formula & case & functional & remark & interaction energy ΔE_int at 0.7 Å [eV] & interaction energy ΔE_int at 0.8 Å [eV] & interaction energy ΔE_int at 0.9 Å [eV] & interaction energy ΔE_int at 1 Å [eV] & interaction energy ΔE_int at 1.1 Å [eV] & interaction energy ΔE_int at 1.2 Å [eV] \\
\hline
single gas-phase pair of neutral Mn and Te atoms & zero of energy at infinitely separated atoms, lowest electronic state obtained & scalar-relativistic PBE0 & not checked against measurements & 637.5 & 397.3 & 257.0 & 167.7 & 108.5 & 70.87 \\